{"formula": "Si vacancy defect near the (001) Si/Al2O3 interface", "case": "4-fold Si-coordinated site in Si, 8.6 Å away from interface 1, where the upper Si(001) face meets Al2O3", "xc": "TASK", "remark": "one site in one model; a nearby site is lower; a lower state of another sort isn't counted; the same calculation in HSE06 missed its lab check", "effective correlation energy U (charge +1) [eV]": 0.50}
{"formula": "amorphous InGaZnO_x (In/Ga/Zn molar ratio 3/1/2)", "case": "O atom (bonded to 4 In and 1 Zn; to 3 In and 1 Zn without the defect; 3.17 Å from the defect) at an O vacancy (charge +2; the missing O was bonded to 4 In; nearest metals In at 2.3 Å, In at 2.4 Å, In at 2.5 Å, In at 2.6 Å and Ga at 3.5 Å)", "xc": "r2SCAN", "remark": "not checked against measurements; a learned potential made the glass; without the cell's charged background, about 0.2 eV higher per unit of positive charge; with the core hole its sign may differ", "initial-state O 1s binding-energy shift (relative to its element's mean in the defect-free film) [eV]": -0.04, "initial-state O 1s binding-energy shift (relative to the same atom without the defect) [eV]": 0.11}
{"formula": "cubic NiSi2", "sg": "No. 225", "case": "randomly distributed substitutional Cu on Si sites, 12.1 defects per 100 lattice sites, i.e. 18% of the Si sublattice", "xc": "PBEsol", "root-mean-square displacement of the atoms from their lattice sites [Å]": 0.11, "largest principal strain against the perfect crystal at equal volume (in any cell, uncertain by up to 2 points) [%]": 0.5}
{"formula": "4H-SiC", "case": "Al replacing Si paired with Mg replacing Si, 4H polytype, charge -1, spin 1, on the hexagonal site of Si and the quasi-cubic site of Si, about Cs symmetry, nucleus: Al with 4 C at 1.96 to 1.99 Å, part of the defect, 1.96 Å from the atom with the most spin", "xc": "r²SCAN on HSE06 geometries", "quadrupole coupling eQVzz/h of ²⁷Al [MHz]": 4.53, "net spin on the atom (in its Voronoi cell) [electrons]": 0.009}
{"formula": "rock-salt-structured SrO with Sr-site Be substitution (2 in 16 f.u.)", "case": "single stress-free SQS cell, P-1", "xc": "PBEsol", "remark": "not checked against measurements", "lowest zone-center optical phonon (32-atom cell, no LO-TO splitting) [cm-1]": 73, "highest zone-center optical phonon (32-atom cell, no LO-TO splitting) [cm-1]": 814}
{"formula": "(111)B-oriented InAs with a clean 2×2 surface", "case": "reaction Zn(C2H5)2(g) → ZnC2H5* + C2H5* (dissociative adsorption) at two atoms of one trimer (bare As and bare As), A = 1.92 nm² per surface cell", "xc": "r²SCAN+rVV10", "length of the new Zn-As bond in the product [Å]": 2.43, "length of the new C-As bond in the product [Å]": 1.98}
{"formula": "wurtzite ZnO(10-10) surface, hydroxylated to 3.0 terminal OH nm⁻² and 3.0 bridging OH nm⁻², with 3.0 H2O nm⁻²", "case": "reaction O-H* + GaMe3 → O-GaMe2* + CH4 (first ligand exchange), A = 1.34 nm² per surface cell", "xc": "transition-state theory on ωB97M-V//r²SCAN+rVV10", "remark": "r2SCAN+rVV10 missed its lab check on barriers", "log10 of the rate of crossing the barrier in s⁻¹ (from the gas at 1 Torr, per free site, 100 °C)": 2.5, "log10 of the rate of crossing the barrier in s⁻¹ (from the gas at 1 Torr, per free site, 200 °C)": 2.0, "log10 of the rate of crossing the barrier in s⁻¹ (from the gas at 1 Torr, per free site, 300 °C)": 1.7, "log10 of the rate of crossing the barrier in s⁻¹ (from the gas at 1 Torr, per free site, 400 °C)": 1.5, "log10 of the rate constant of crossing the barrier in s⁻¹ (from the adsorbed state, 100 °C)": 2.6, "log10 of the rate constant of crossing the barrier in s⁻¹ (from the adsorbed state, 200 °C)": 4.8}
{"formula": "orthorhombic TiSi2", "sg": "No. 70", "case": "S interstitial, S_Si plus the kicked-out Si atom, p_H2S = p_H2 = 1 bar, competing compounds not considered", "xc": "r²SCAN+rVV10 on rescaled r²SCAN geometries", "remark": "not checked against measurements; the lowest interstitial has a host atom off its site, which may take a high barrier to reach", "log10 of the solubility in S atoms per host atom (800 °C)": -12.6}
{"formula": "transition state of the gas-phase oxygen transfer Rh(acac) + N2O → RhO(acac) + N2", "case": "triplet path; acac: acetylacetonate", "xc": "ωB97X-D3(BJ)", "N-O Mayer bond order (breaking bond)": 1.20, "Rh-O distance (forming bond) [Å]": 2.14, "Rh-O Mayer bond order (forming bond)": 0.34}
{"formula": "hydroxylated anatase TiO2(001) surface with a terminal OH density of 4.7 nm⁻²", "case": "reaction O-H* + Ti(C5Me5)(OMe)3 → O-Ti(OMe)3* + C5Me5H (first ligand exchange), A = 1.28 nm² per surface cell", "xc": "r²SCAN+rVV10", "Bader charge of the reacting O atom at the transition state [e]": -1.12, "Bader charge of the reacting H atom at the transition state [e]": 0.33, "Bader charge of the reacting Ti atom at the transition state [e]": 2.17}
{"formula": "Cu(100) with one Cu atom 3.6 Å below the surface replaced by Pd", "xc": "RPBE on rescaled rev-vdW-DF2 geometries", "remark": "the same calculation in rev-vdW-DF2 missed its lab check on pure metals", "substitution energy (Pd taken from solid Pd, Cu returned to solid Cu) [eV]": -0.41, "segregation energy (from the like site 5.4 Å deep, negative if this site is favored) [eV]": 0.00}
{"formula": "an Al dangling bond (backed by three N) with added Cl near the interface of Si3N4 on the polar faces of Al0.25Ga0.75N", "case": "0.7 Å into the Al0.25Ga0.75N from interface 1, the metal face, (0001), of Al0.25Ga0.75N against Si3N4", "xc": "HISS", "remark": "one site in one model; the site was built around H, so may be tight; a lower structure may be missing; not checked against measurements", "binding energy (positive if bound) relative to a free Cl atom (charge 0 before and after) [eV]": 3.71, "binding energy (positive if bound) relative to a free Cl atom (Fermi level at the VBM of Al0.25Ga0.75N) [eV]": 0.01, "binding energy (positive if bound) relative to a free Cl atom (Fermi level at mid-gap of Al0.25Ga0.75N) [eV]": 2.31, "binding energy (positive if bound) relative to a free Cl atom (Fermi level at the CBM of Al0.25Ga0.75N) [eV]": 3.71}